Relaxed structures from a DFT study of B at the Σ19 (331)[1-10] symmetric tilt grain boundary in fcc Cu

They can include metastable forms and reference structures, such as a clean host or a free molecule. Learned potentials proposed many of the starting structures, and made any amorphous part.

A periodic cell (BCu224), relaxed in r2SCAN with the first 40 atoms held:
225
Lattice="10.1135 0 0 5.0567 11.0209 0 0 0 23.4153" pbc="T T T"
Cu 6.321 10.588 0.041
Cu 8.849 10.588 0.041
Cu 11.377 10.588 0.041
Cu 13.906 10.588 0.041
Cu 3.793 7.366 0.924
Cu 6.321 7.366 0.924
Cu 8.849 7.366 0.924
Cu 11.377 7.366 0.924
Cu 2.528 1.456 1.102
Cu 5.057 1.456 1.102
Cu 7.585 1.456 1.102
Cu 10.113 1.456 1.102
Cu 3.793 3.481 1.735
Cu 6.321 3.481 1.735
Cu 8.849 3.481 1.735
Cu 11.377 3.481 1.735
Cu 5.057 9.271 1.764
Cu 7.585 9.271 1.764
Cu 10.113 9.271 1.764
Cu 12.641 9.271 1.764
Cu 2.528 3.761 21.651
Cu 5.057 3.761 21.651
Cu 7.585 3.761 21.651
Cu 10.113 3.761 21.651
Cu 6.321 8.992 21.681
Cu 8.849 8.992 21.681
Cu 11.377 8.992 21.681
Cu 13.906 8.992 21.681
Cu 5.057 6.966 22.313
Cu 7.585 6.966 22.313
Cu 10.113 6.966 22.313
Cu 12.641 6.966 22.313
Cu 1.264 1.856 22.492
Cu 3.793 1.856 22.492
Cu 6.321 1.856 22.492
Cu 8.849 1.856 22.492
Cu 3.793 5.078 23.374
Cu 6.321 5.078 23.374
Cu 8.849 5.078 23.374
Cu 11.377 5.078 23.374
Cu 5.048 5.623 2.309
Cu 7.576 5.624 2.31
Cu 10.103 5.624 2.312
Cu 12.632 5.625 2.308
Cu 1.255 0.127 2.711
Cu 3.783 0.129 2.714
Cu 6.312 0.132 2.714
Cu 8.838 0.124 2.696
Cu 3.771 7.686 3.333
Cu 6.301 7.687 3.331
Cu 8.828 7.692 3.335
Cu 11.354 7.691 3.335
Cu 2.511 2.149 3.483
Cu 5.04 2.148 3.483
Cu 10.097 2.15 3.47
Cu 7.569 2.154 3.496
Cu 3.767 4.231 4.113
Cu 6.298 4.225 4.117
Cu 8.822 4.231 4.119
Cu 11.354 4.235 4.113
Cu 5.028 9.679 4.262
Cu 7.558 9.687 4.273
Cu 10.085 9.693 4.276
Cu 12.611 9.685 4.266
Cu 5.028 6.236 4.905
Cu 7.555 6.237 4.908
Cu 10.08 6.243 4.913
Cu 12.608 6.244 4.912
Cu 1.227 0.678 5.137
Cu 3.755 0.681 5.144
Cu 6.289 0.686 5.146
Cu 8.816 0.672 5.102
Cu 10.079 2.74 5.827
Cu 6.281 8.246 5.825
Cu 8.809 8.253 5.836
Cu 11.334 8.257 5.835
Cu 13.855 8.251 5.828
Cu 2.487 2.735 5.857
Cu 5.013 2.73 5.855
Cu 7.543 2.73 5.91
Cu 3.743 4.79 6.549
Cu 6.285 4.762 6.549
Cu 8.797 4.777 6.564
Cu 11.325 4.794 6.56
Cu 5.015 10.225 6.747
Cu 7.538 10.247 6.777
Cu 10.059 10.258 6.775
Cu 12.588 10.255 6.767
Cu 4.984 6.821 7.374
Cu 7.531 6.816 7.381
Cu 10.066 6.826 7.397
Cu 12.575 6.824 7.402
Cu 8.808 1.21 7.492
Cu 1.232 1.227 7.582
Cu 3.738 1.243 7.602
Cu 6.248 1.243 7.605
Cu 2.442 3.325 8.228
Cu 4.977 3.324 8.23
Cu 10.047 3.295 8.212
Cu 6.267 8.784 8.343
Cu 11.327 8.842 8.346
Cu 8.789 8.802 8.352
Cu 13.837 8.826 8.352
Cu 7.588 3.18 8.47
Cu 3.684 5.358 8.95
Cu 6.226 5.35 8.877
Cu 8.792 5.378 8.931
Cu 11.276 5.341 8.985
Cu 5.042 10.822 9.333
B 9.182 1.732 9.416
Cu 7.552 10.847 9.38
Cu 10.075 10.864 9.369
Cu 7.618 0.083 9.473
Cu 4.978 7.204 9.877
Cu 7.501 7.195 9.918
Cu 12.541 7.242 9.895
Cu 10.05 7.261 9.902
Cu 1.077 1.967 10.016
Cu 3.573 2.005 10.004
Cu 5.984 2.022 10.067
Cu 2.41 4.041 10.603
Cu 9.938 3.98 10.592
Cu 4.947 4.142 10.597
Cu 7.434 4.42 10.648
Cu 11.384 9.199 10.741
Cu 6.3 9.11 10.769
Cu 8.829 9.126 10.775
Cu 13.895 9.061 10.776
Cu 8.147 2.24 11.058
Cu 11.201 5.931 11.634
Cu 9.109 0.261 11.705
Cu 3.975 0.401 11.739
Cu 3.583 5.981 11.658
Cu 8.745 6.101 11.729
Cu 1.475 0.368 11.754
Cu 6.492 0.411 11.802
Cu 6.076 6.083 11.763
Cu 3.808 3.708 12.638
Cu 6.342 3.701 12.623
Cu 11.385 3.723 12.658
Cu 8.871 3.848 12.736
Cu 5.159 9.476 12.824
Cu 7.676 9.513 12.818
Cu 10.202 9.52 12.802
Cu 12.726 9.507 12.802
Cu 2.594 1.779 13.438
Cu 10.166 1.784 13.397
Cu 11.492 7.501 13.443
Cu 5.126 1.782 13.458
Cu 7.676 1.798 13.484
Cu 3.917 7.496 13.471
Cu 6.453 7.536 13.558
Cu 8.965 7.552 13.554
Cu 2.579 5.388 14.075
Cu 5.107 5.376 14.087
Cu 7.62 5.422 14.13
Cu 10.173 5.425 14.113
Cu 6.385 10.909 14.383
Cu 8.925 10.903 14.391
Cu 11.457 10.9 14.397
Cu 13.982 10.895 14.378
Cu 3.847 3.316 15.05
Cu 6.379 3.326 15.058
Cu 8.912 3.326 15.09
Cu 11.428 3.314 15.053
Cu 5.124 8.883 15.218
Cu 7.66 8.907 15.232
Cu 10.203 8.891 15.211
Cu 12.718 8.871 15.187
Cu 3.845 6.787 15.855
Cu 6.366 6.8 15.897
Cu 8.898 6.804 15.895
Cu 11.435 6.799 15.855
Cu 2.582 1.323 15.971
Cu 5.114 1.326 15.976
Cu 7.641 1.324 15.979
Cu 10.163 1.325 15.963
Cu 2.573 4.761 16.636
Cu 5.1 4.759 16.646
Cu 7.629 4.764 16.661
Cu 10.164 4.77 16.653
Cu 13.952 10.342 16.842
Cu 8.903 10.349 16.856
Cu 11.43 10.343 16.853
Cu 6.366 10.35 16.852
Cu 1.302 2.747 17.556
Cu 3.831 2.748 17.557
Cu 6.361 2.748 17.564
Cu 8.89 2.747 17.568
Cu 5.091 8.288 17.586
Cu 7.622 8.291 17.593
Cu 10.153 8.286 17.581
Cu 12.682 8.283 17.569
Cu 3.822 6.21 18.28
Cu 6.35 6.209 18.297
Cu 8.88 6.211 18.298
Cu 11.411 6.213 18.281
Cu 2.559 0.755 18.495
Cu 5.09 0.755 18.497
Cu 7.617 0.752 18.497
Cu 10.142 0.754 18.491
Cu 2.553 4.182 19.129
Cu 5.08 4.181 19.134
Cu 7.61 4.181 19.14
Cu 10.14 4.183 19.135
Cu 6.342 9.769 19.306
Cu 8.872 9.768 19.308
Cu 11.4 9.764 19.304
Cu 13.927 9.767 19.302
Cu 5.068 7.672 19.942
Cu 7.597 7.673 19.945
Cu 10.127 7.673 19.94
Cu 12.655 7.673 19.936
Cu 1.283 2.189 20.076
Cu 3.811 2.19 20.077
Cu 6.341 2.189 20.08
Cu 8.869 2.188 20.08
Cu 3.8 5.64 20.7
Cu 6.327 5.639 20.707
Cu 8.857 5.64 20.707
Cu 11.386 5.641 20.7
Cu 2.536 0.122 21.109
Cu 5.066 0.122 21.106
Cu 7.593 0.121 21.105
Cu 10.121 0.122 21.105

A periodic cell (BCu224), relaxed in r2SCAN with the first 40 atoms held:
225
Lattice="10.1135 0 0 5.0567 11.0209 0 0 0 23.4153" pbc="T T T"
Cu 6.321 10.588 0.041
Cu 8.849 10.588 0.041
Cu 11.377 10.588 0.041
Cu 13.906 10.588 0.041
Cu 3.793 7.366 0.924
Cu 6.321 7.366 0.924
Cu 8.849 7.366 0.924
Cu 11.377 7.366 0.924
Cu 2.528 1.456 1.102
Cu 5.057 1.456 1.102
Cu 7.585 1.456 1.102
Cu 10.113 1.456 1.102
Cu 3.793 3.481 1.735
Cu 6.321 3.481 1.735
Cu 8.849 3.481 1.735
Cu 11.377 3.481 1.735
Cu 5.057 9.271 1.764
Cu 7.585 9.271 1.764
Cu 10.113 9.271 1.764
Cu 12.641 9.271 1.764
Cu 2.528 3.761 21.651
Cu 5.057 3.761 21.651
Cu 7.585 3.761 21.651
Cu 10.113 3.761 21.651
Cu 6.321 8.992 21.681
Cu 8.849 8.992 21.681
Cu 11.377 8.992 21.681
Cu 13.906 8.992 21.681
Cu 5.057 6.966 22.313
Cu 7.585 6.966 22.313
Cu 10.113 6.966 22.313
Cu 12.641 6.966 22.313
Cu 1.264 1.856 22.492
Cu 3.793 1.856 22.492
Cu 6.321 1.856 22.492
Cu 8.849 1.856 22.492
Cu 3.793 5.078 23.374
Cu 6.321 5.078 23.374
Cu 8.849 5.078 23.374
Cu 11.377 5.078 23.374
Cu 5.055 5.622 2.308
Cu 7.584 5.623 2.309
Cu 10.112 5.624 2.308
Cu 12.64 5.623 2.308
Cu 1.263 0.117 2.699
Cu 3.791 0.121 2.713
Cu 6.319 0.124 2.716
Cu 8.848 0.121 2.713
Cu 3.789 7.681 3.336
Cu 6.318 7.678 3.335
Cu 8.847 7.681 3.336
Cu 11.374 7.683 3.338
Cu 2.526 2.146 3.472
Cu 5.054 2.145 3.482
Cu 7.583 2.145 3.482
Cu 10.112 2.146 3.472
Cu 3.791 4.229 4.112
Cu 6.319 4.226 4.116
Cu 8.846 4.23 4.113
Cu 11.375 4.231 4.109
Cu 5.054 9.666 4.274
Cu 7.583 9.665 4.273
Cu 10.112 9.674 4.28
Cu 12.638 9.674 4.28
Cu 5.054 6.231 4.916
Cu 7.582 6.231 4.915
Cu 10.111 6.233 4.915
Cu 12.639 6.233 4.915
Cu 1.262 0.661 5.098
Cu 3.787 0.67 5.132
Cu 6.318 0.672 5.14
Cu 8.849 0.67 5.132
Cu 2.527 2.734 5.831
Cu 10.109 2.734 5.831
Cu 3.787 8.225 5.846
Cu 6.318 8.219 5.846
Cu 8.85 8.225 5.846
Cu 5.053 2.727 5.854
Cu 7.584 2.727 5.854
Cu 11.375 8.231 5.852
Cu 3.791 4.784 6.564
Cu 6.318 4.779 6.564
Cu 8.844 4.783 6.564
Cu 11.374 4.785 6.559
Cu 5.053 10.223 6.756
Cu 7.582 10.223 6.756
Cu 10.109 10.241 6.773
Cu 12.639 10.242 6.772
Cu 5.048 6.778 7.423
Cu 7.588 6.778 7.422
Cu 10.114 6.782 7.42
Cu 12.637 6.782 7.42
Cu 1.26 1.217 7.484
Cu 3.782 1.223 7.567
Cu 6.317 1.227 7.585
Cu 8.852 1.224 7.568
Cu 2.528 3.319 8.203
Cu 5.054 3.316 8.228
Cu 7.581 3.316 8.228
Cu 10.107 3.32 8.202
Cu 6.318 8.776 8.343
Cu 8.848 8.787 8.343
Cu 11.375 8.805 8.349
Cu 13.901 8.788 8.342
Cu 3.766 5.305 9.03
Cu 6.317 5.321 9.005
Cu 8.868 5.307 9.027
Cu 11.375 5.316 9.024
Cu 5.042 10.802 9.334
Cu 7.592 10.802 9.335
Cu 10.114 10.842 9.387
Cu 12.634 10.845 9.387
Cu 1.26 1.89 9.779
Cu 3.803 1.954 9.925
Cu 8.831 1.957 9.927
Cu 5.046 7.215 9.903
Cu 7.583 7.215 9.902
Cu 10.104 7.241 9.884
Cu 12.64 7.242 9.885
Cu 6.316 1.98 9.965
Cu 5.042 3.99 10.636
Cu 7.589 3.993 10.635
Cu 2.494 3.909 10.681
Cu 10.138 3.919 10.677
Cu 6.315 9.08 10.786
Cu 8.84 9.108 10.784
Cu 11.371 9.108 10.792
Cu 13.902 9.111 10.783
Cu 3.761 5.956 11.634
Cu 6.31 5.95 11.649
Cu 8.857 5.958 11.635
Cu 11.366 6.034 11.607
Cu 1.269 0.358 11.671
Cu 3.82 0.39 11.733
Cu 8.832 0.393 11.736
B 1.229 2.384 11.703
Cu 6.325 0.402 11.751
Cu 6.325 3.731 12.679
Cu 3.822 3.785 12.721
Cu 8.829 3.781 12.717
Cu 11.382 3.978 12.841
Cu 10.111 9.547 12.81
Cu 12.643 9.547 12.81
Cu 5.059 9.556 12.801
Cu 7.582 9.555 12.8
Cu 2.508 1.83 13.379
Cu 5.054 1.794 13.437
Cu 7.591 1.793 13.439
Cu 10.133 1.828 13.391
Cu 3.804 7.543 13.448
Cu 6.323 7.547 13.447
Cu 8.841 7.544 13.448
Cu 11.379 7.539 13.469
Cu 5.071 5.443 14.087
Cu 7.575 5.441 14.085
Cu 2.562 5.49 14.173
Cu 10.082 5.49 14.171
Cu 6.322 10.932 14.387
Cu 8.839 10.941 14.381
Cu 11.378 10.92 14.395
Cu 13.917 10.938 14.383
Cu 3.788 3.332 15.08
Cu 6.322 3.337 15.063
Cu 8.856 3.333 15.079
Cu 11.379 3.348 15.134
Cu 5.061 8.906 15.187
Cu 7.585 8.907 15.186
Cu 10.109 8.901 15.191
Cu 12.649 8.9 15.191
Cu 3.811 6.84 15.878
Cu 6.322 6.826 15.854
Cu 8.833 6.84 15.876
Cu 11.378 6.84 15.891
Cu 2.528 1.343 15.969
Cu 5.057 1.341 15.973
Cu 7.586 1.341 15.973
Cu 10.114 1.342 15.97
Cu 5.059 4.788 16.642
Cu 7.584 4.787 16.641
Cu 2.536 4.798 16.672
Cu 10.108 4.798 16.671
Cu 6.322 10.36 16.838
Cu 8.851 10.358 16.839
Cu 11.378 10.356 16.843
Cu 13.906 10.356 16.84
Cu 3.791 2.762 17.565
Cu 6.321 2.765 17.556
Cu 8.85 2.763 17.565
Cu 11.378 2.758 17.576
Cu 5.062 8.308 17.576
Cu 7.582 8.309 17.576
Cu 10.111 8.306 17.579
Cu 12.644 8.305 17.579
Cu 3.796 6.232 18.292
Cu 6.321 6.229 18.28
Cu 8.846 6.232 18.291
Cu 11.378 6.232 18.3
Cu 2.529 0.759 18.492
Cu 5.056 0.763 18.49
Cu 7.585 0.764 18.49
Cu 10.112 0.76 18.492
Cu 2.529 4.193 19.141
Cu 5.058 4.194 19.131
Cu 7.584 4.195 19.131
Cu 10.113 4.194 19.14
Cu 6.32 9.778 19.303
Cu 8.848 9.776 19.302
Cu 11.377 9.777 19.303
Cu 13.905 9.776 19.303
Cu 5.057 7.681 19.939
Cu 7.582 7.682 19.939
Cu 10.112 7.683 19.942
Cu 12.641 7.683 19.942
Cu 1.264 2.192 20.078
Cu 3.792 2.194 20.077
Cu 6.321 2.197 20.074
Cu 8.849 2.195 20.077
Cu 3.793 5.645 20.704
Cu 6.321 5.645 20.7
Cu 8.848 5.645 20.703
Cu 11.377 5.645 20.707
Cu 2.528 0.123 21.106
Cu 5.056 0.124 21.105
Cu 7.585 0.123 21.105
Cu 10.113 0.123 21.107

A slab (BCu223), relaxed in r2SCAN with the first 40 atoms held:
224
Lattice="10.1135 0 0 5.0567 11.0209 0 0 0 35.09" pbc="T T F"
Cu 2.552 3.727 16.193
Cu 5.08 3.727 16.193
Cu 7.609 3.727 16.193
Cu 10.136 3.727 16.193
Cu 6.344 9.017 16.222
Cu 8.873 9.017 16.222
Cu 11.401 9.017 16.222
Cu 13.929 9.017 16.222
Cu 5.08 7.002 16.866
Cu 7.609 7.002 16.866
Cu 10.136 7.002 16.866
Cu 12.665 7.002 16.866
Cu 1.288 1.802 16.977
Cu 3.816 1.802 16.977
Cu 6.344 1.802 16.977
Cu 8.873 1.802 16.977
Cu 3.816 5.092 17.889
Cu 6.344 5.092 17.889
Cu 8.873 5.092 17.889
Cu 11.401 5.092 17.889
Cu 6.344 10.6 18.014
Cu 8.873 10.6 18.014
Cu 11.401 10.6 18.014
Cu 13.929 10.6 18.014
Cu 3.816 7.354 18.901
Cu 6.344 7.354 18.901
Cu 8.873 7.354 18.901
Cu 11.401 7.354 18.901
Cu 2.552 1.525 19.023
Cu 5.08 1.525 19.023
Cu 7.609 1.525 19.023
Cu 10.136 1.525 19.023
Cu 3.816 3.534 19.698
Cu 6.344 3.534 19.698
Cu 8.873 3.534 19.698
Cu 11.401 3.534 19.698
Cu 5.08 9.261 19.727
Cu 7.609 9.261 19.727
Cu 10.136 9.261 19.727
Cu 12.665 9.261 19.727
Cu 7.519 5.955 6.422
Cu 1.298 0.395 6.479
Cu 3.819 0.407 6.473
Cu 6.359 0.423 6.471
Cu 8.881 0.403 6.467
Cu 5.018 5.94 6.46
Cu 12.541 5.928 6.462
B 10.429 5.774 6.999
Cu 3.803 3.923 7.16
Cu 6.35 3.936 7.155
Cu 11.392 3.932 7.176
Cu 8.964 4.125 7.166
Cu 5.084 9.414 7.175
Cu 7.634 9.386 7.179
Cu 10.141 9.439 7.191
Cu 12.664 9.424 7.184
Cu 8.958 7.297 7.835
Cu 2.552 1.921 7.942
Cu 5.088 1.927 7.939
Cu 10.134 1.94 7.929
Cu 7.638 1.975 7.907
Cu 11.373 7.414 7.943
Cu 3.796 7.431 7.953
Cu 6.344 7.43 7.955
Cu 5.072 5.372 8.818
Cu 7.586 5.382 8.825
Cu 6.348 10.88 8.831
Cu 8.874 10.882 8.834
Cu 11.408 10.895 8.829
Cu 13.934 10.896 8.826
Cu 2.568 5.37 8.85
Cu 10.147 5.36 8.963
Cu 3.818 3.309 9.613
Cu 6.347 3.314 9.606
Cu 8.874 3.316 9.616
Cu 11.407 3.3 9.631
Cu 7.626 8.824 9.608
Cu 10.133 8.84 9.627
Cu 5.08 8.852 9.634
Cu 12.66 8.854 9.631
Cu 7.611 1.3 10.441
Cu 3.822 6.833 10.447
Cu 6.339 6.829 10.443
Cu 2.556 1.29 10.455
Cu 5.083 1.297 10.451
Cu 10.139 1.293 10.452
Cu 8.865 6.833 10.457
Cu 11.414 6.838 10.473
Cu 5.081 4.76 11.233
Cu 7.612 4.761 11.24
Cu 10.138 4.743 11.306
Cu 2.554 4.757 11.255
Cu 6.35 10.302 11.289
Cu 8.874 10.304 11.291
Cu 11.402 10.31 11.292
Cu 13.931 10.311 11.291
Cu 1.292 2.711 12.092
Cu 3.819 2.72 12.085
Cu 6.347 2.723 12.08
Cu 8.872 2.713 12.087
Cu 5.082 8.298 12.099
Cu 7.607 8.296 12.093
Cu 10.138 8.3 12.1
Cu 12.67 8.301 12.101
Cu 3.82 6.222 12.858
Cu 6.345 6.221 12.856
Cu 8.874 6.224 12.867
Cu 11.405 6.225 12.871
Cu 2.556 0.71 12.967
Cu 5.082 0.715 12.965
Cu 7.608 0.714 12.962
Cu 10.14 0.71 12.966
Cu 2.554 4.169 13.693
Cu 5.083 4.173 13.682
Cu 7.613 4.171 13.687
Cu 10.14 4.159 13.712
Cu 6.348 9.752 13.805
Cu 8.875 9.752 13.803
Cu 11.404 9.754 13.806
Cu 13.933 9.755 13.805
Cu 5.085 7.681 14.488
Cu 7.611 7.681 14.485
Cu 10.14 7.684 14.49
Cu 12.672 7.683 14.488
Cu 1.293 2.151 14.575
Cu 3.821 2.157 14.572
Cu 6.347 2.159 14.571
Cu 8.875 2.151 14.573
Cu 3.819 5.636 15.271
Cu 6.346 5.635 15.27
Cu 8.874 5.637 15.273
Cu 11.404 5.638 15.275
Cu 2.554 0.101 15.592
Cu 5.082 0.102 15.589
Cu 7.609 0.103 15.589
Cu 10.138 0.101 15.593
Cu 5.08 5.649 20.3
Cu 7.608 5.649 20.298
Cu 10.137 5.649 20.299
Cu 12.666 5.649 20.298
Cu 1.288 0.157 20.624
Cu 3.816 0.157 20.624
Cu 6.345 0.157 20.623
Cu 8.874 0.157 20.624
Cu 3.814 7.695 21.319
Cu 6.342 7.695 21.319
Cu 8.871 7.695 21.319
Cu 11.399 7.695 21.319
Cu 2.55 2.192 21.416
Cu 5.079 2.192 21.415
Cu 7.608 2.192 21.416
Cu 10.136 2.192 21.416
Cu 3.813 4.27 22.095
Cu 6.342 4.27 22.094
Cu 8.87 4.27 22.094
Cu 11.399 4.269 22.094
Cu 5.078 9.71 22.215
Cu 7.606 9.71 22.215
Cu 10.135 9.71 22.215
Cu 12.663 9.71 22.215
Cu 5.078 6.258 22.921
Cu 7.606 6.258 22.92
Cu 10.135 6.258 22.921
Cu 12.663 6.258 22.92
Cu 1.286 0.733 23.042
Cu 3.815 0.733 23.041
Cu 6.343 0.733 23.04
Cu 8.871 0.733 23.042
Cu 2.552 2.803 23.804
Cu 5.08 2.804 23.803
Cu 7.609 2.804 23.803
Cu 10.137 2.804 23.804
Cu 3.815 8.26 23.815
Cu 6.344 8.26 23.815
Cu 8.872 8.26 23.815
Cu 11.4 8.26 23.814
Cu 3.815 4.83 24.587
Cu 6.343 4.83 24.587
Cu 8.871 4.83 24.587
Cu 11.4 4.83 24.587
Cu 5.079 10.301 24.665
Cu 7.608 10.301 24.664
Cu 10.136 10.302 24.665
Cu 12.664 10.301 24.665
Cu 5.08 6.823 25.436
Cu 7.608 6.823 25.435
Cu 10.136 6.823 25.436
Cu 12.665 6.823 25.435
Cu 1.287 1.327 25.458
Cu 3.816 1.327 25.457
Cu 6.344 1.327 25.457
Cu 8.873 1.327 25.458
Cu 2.551 3.383 26.229
Cu 5.079 3.383 26.228
Cu 7.608 3.383 26.228
Cu 10.136 3.383 26.228
Cu 6.344 8.856 26.263
Cu 8.872 8.856 26.263
Cu 11.4 8.856 26.263
Cu 13.929 8.856 26.263
Cu 3.815 5.426 27.104
Cu 6.344 5.426 27.104
Cu 8.872 5.426 27.104
Cu 11.401 5.426 27.104
Cu 5.081 10.936 27.141
Cu 7.609 10.936 27.14
Cu 10.137 10.936 27.141
Cu 12.666 10.936 27.141
Cu 1.288 1.922 27.895
Cu 3.816 1.922 27.895
Cu 6.344 1.923 27.894
Cu 8.873 1.922 27.895
Cu 5.08 7.402 27.911
Cu 7.609 7.402 27.911
Cu 10.137 7.402 27.911
Cu 12.665 7.402 27.911
Cu 2.552 3.932 28.594
Cu 5.08 3.932 28.594
Cu 7.609 3.932 28.594
Cu 10.137 3.932 28.594
Cu 6.346 9.417 28.614
Cu 8.874 9.417 28.613
Cu 11.403 9.417 28.614
Cu 13.931 9.417 28.614

A slab (BCu224), relaxed in r2SCAN with the first 40 atoms held:
225
Lattice="10.1135 0 0 5.0567 11.0209 0 0 0 35.09" pbc="T T F"
Cu 2.552 3.727 16.193
Cu 5.08 3.727 16.193
Cu 7.609 3.727 16.193
Cu 10.136 3.727 16.193
Cu 6.344 9.017 16.222
Cu 8.873 9.017 16.222
Cu 11.401 9.017 16.222
Cu 13.929 9.017 16.222
Cu 5.08 7.002 16.866
Cu 7.609 7.002 16.866
Cu 10.136 7.002 16.866
Cu 12.665 7.002 16.866
Cu 1.288 1.802 16.977
Cu 3.816 1.802 16.977
Cu 6.344 1.802 16.977
Cu 8.873 1.802 16.977
Cu 3.816 5.092 17.889
Cu 6.344 5.092 17.889
Cu 8.873 5.092 17.889
Cu 11.401 5.092 17.889
Cu 6.344 10.6 18.014
Cu 8.873 10.6 18.014
Cu 11.401 10.6 18.014
Cu 13.929 10.6 18.014
Cu 3.816 7.354 18.901
Cu 6.344 7.354 18.901
Cu 8.873 7.354 18.901
Cu 11.401 7.354 18.901
Cu 2.552 1.525 19.023
Cu 5.08 1.525 19.023
Cu 7.609 1.525 19.023
Cu 10.136 1.525 19.023
Cu 3.816 3.534 19.698
Cu 6.344 3.534 19.698
Cu 8.873 3.534 19.698
Cu 11.401 3.534 19.698
Cu 5.08 9.261 19.727
Cu 7.609 9.261 19.727
Cu 10.136 9.261 19.727
Cu 12.665 9.261 19.727
B 10.145 2.263 6.271
Cu 1.264 0.607 6.43
Cu 8.906 0.61 6.43
Cu 3.816 0.437 6.474
Cu 6.353 0.437 6.475
Cu 5.085 5.914 6.457
Cu 7.626 5.882 6.459
Cu 10.142 5.878 6.462
Cu 12.657 5.884 6.46
Cu 8.902 3.756 6.992
Cu 11.38 3.759 6.991
Cu 3.82 3.898 7.165
Cu 6.349 3.896 7.166
Cu 10.141 9.438 7.166
Cu 5.084 9.503 7.164
Cu 7.593 9.481 7.164
Cu 12.688 9.481 7.164
Cu 8.877 7.432 7.923
Cu 11.403 7.431 7.924
Cu 3.818 7.454 7.918
Cu 6.35 7.454 7.917
Cu 2.591 1.914 8.014
Cu 5.082 1.916 7.972
Cu 7.574 1.913 8.016
Cu 10.138 1.874 8.215
Cu 2.536 5.346 8.788
Cu 7.627 5.345 8.788
Cu 10.138 5.323 8.789
Cu 5.082 5.378 8.807
Cu 8.878 10.873 8.839
Cu 11.399 10.873 8.839
Cu 6.356 10.865 8.854
Cu 13.92 10.864 8.853
Cu 3.825 3.328 9.634
Cu 6.338 3.327 9.635
Cu 5.082 8.839 9.623
Cu 7.615 8.836 9.623
Cu 10.139 8.838 9.625
Cu 12.662 8.835 9.623
Cu 8.857 3.336 9.653
Cu 11.419 3.335 9.653
Cu 3.813 6.816 10.418
Cu 6.351 6.816 10.419
Cu 8.878 6.809 10.415
Cu 11.4 6.809 10.415
Cu 2.554 1.29 10.48
Cu 5.082 1.294 10.463
Cu 7.609 1.29 10.481
Cu 10.138 1.269 10.553
Cu 2.558 4.77 11.244
Cu 5.081 4.771 11.244
Cu 7.606 4.772 11.244
Cu 10.139 4.77 11.247
Cu 6.35 10.285 11.312
Cu 8.876 10.298 11.298
Cu 11.403 10.298 11.297
Cu 13.927 10.284 11.311
Cu 1.292 2.729 12.107
Cu 3.82 2.726 12.093
Cu 6.344 2.726 12.093
Cu 8.872 2.729 12.106
Cu 5.081 8.274 12.085
Cu 7.615 8.277 12.086
Cu 10.139 8.279 12.084
Cu 12.662 8.277 12.085
Cu 3.816 6.221 12.855
Cu 6.347 6.222 12.855
Cu 8.874 6.221 12.855
Cu 11.402 6.221 12.856
Cu 2.553 0.711 12.979
Cu 5.082 0.713 12.968
Cu 7.611 0.711 12.979
Cu 10.139 0.702 13.005
Cu 2.557 4.177 13.69
Cu 5.083 4.177 13.69
Cu 7.608 4.176 13.692
Cu 10.139 4.178 13.695
Cu 6.348 9.738 13.804
Cu 8.876 9.746 13.798
Cu 11.403 9.746 13.8
Cu 13.932 9.738 13.805
Cu 5.084 7.675 14.485
Cu 7.614 7.677 14.485
Cu 10.141 7.68 14.484
Cu 12.668 7.678 14.486
Cu 1.292 2.163 14.579
Cu 3.821 2.16 14.575
Cu 6.346 2.159 14.575
Cu 8.875 2.163 14.579
Cu 3.817 5.637 15.273
Cu 6.346 5.636 15.274
Cu 8.875 5.637 15.273
Cu 11.404 5.637 15.273
Cu 2.554 0.101 15.591
Cu 5.082 0.101 15.586
Cu 7.61 0.101 15.589
Cu 10.138 0.099 15.599
Cu 5.08 5.649 20.298
Cu 7.609 5.649 20.299
Cu 10.137 5.649 20.298
Cu 12.666 5.649 20.299
Cu 1.289 0.157 20.625
Cu 3.817 0.157 20.624
Cu 6.345 0.157 20.623
Cu 8.874 0.157 20.625
Cu 3.814 7.695 21.319
Cu 6.342 7.695 21.319
Cu 8.871 7.695 21.319
Cu 11.399 7.696 21.319
Cu 2.551 2.191 21.416
Cu 5.079 2.192 21.415
Cu 7.608 2.191 21.415
Cu 10.136 2.191 21.416
Cu 3.814 4.27 22.095
Cu 6.343 4.269 22.095
Cu 8.871 4.269 22.094
Cu 11.399 4.269 22.094
Cu 5.079 9.71 22.216
Cu 7.607 9.71 22.216
Cu 10.136 9.71 22.216
Cu 12.664 9.71 22.216
Cu 5.079 6.257 22.92
Cu 7.607 6.258 22.92
Cu 10.136 6.257 22.92
Cu 12.664 6.257 22.92
Cu 1.287 0.733 23.043
Cu 3.816 0.733 23.041
Cu 6.343 0.733 23.041
Cu 8.872 0.733 23.043
Cu 2.552 2.803 23.804
Cu 5.081 2.803 23.803
Cu 7.609 2.803 23.803
Cu 10.137 2.803 23.804
Cu 3.816 8.26 23.815
Cu 6.344 8.259 23.814
Cu 8.873 8.259 23.815
Cu 11.401 8.259 23.815
Cu 3.816 4.83 24.587
Cu 6.344 4.83 24.587
Cu 8.872 4.83 24.587
Cu 11.401 4.83 24.587
Cu 5.08 10.301 24.665
Cu 7.609 10.301 24.665
Cu 10.137 10.301 24.666
Cu 12.664 10.301 24.665
Cu 5.08 6.823 25.435
Cu 7.609 6.823 25.436
Cu 10.137 6.823 25.436
Cu 12.666 6.823 25.436
Cu 1.288 1.327 25.459
Cu 3.817 1.327 25.457
Cu 6.345 1.327 25.458
Cu 8.873 1.327 25.459
Cu 2.552 3.383 26.228
Cu 5.08 3.383 26.228
Cu 7.608 3.383 26.228
Cu 10.137 3.383 26.229
Cu 6.345 8.855 26.263
Cu 8.873 8.855 26.264
Cu 11.402 8.855 26.264
Cu 13.93 8.855 26.263
Cu 3.817 5.425 27.104
Cu 6.344 5.426 27.104
Cu 8.873 5.425 27.103
Cu 11.401 5.425 27.103
Cu 5.082 10.936 27.141
Cu 7.61 10.936 27.142
Cu 10.138 10.936 27.142
Cu 12.666 10.936 27.141
Cu 1.288 1.922 27.895
Cu 3.817 1.922 27.894
Cu 6.345 1.922 27.894
Cu 8.873 1.922 27.895
Cu 5.081 7.402 27.91
Cu 7.609 7.401 27.911
Cu 10.138 7.401 27.911
Cu 12.666 7.401 27.911
Cu 2.553 3.932 28.594
Cu 5.082 3.931 28.594
Cu 7.609 3.932 28.594
Cu 10.138 3.932 28.594
Cu 6.347 9.416 28.613
Cu 8.875 9.417 28.614
Cu 11.403 9.416 28.614
Cu 13.932 9.416 28.613
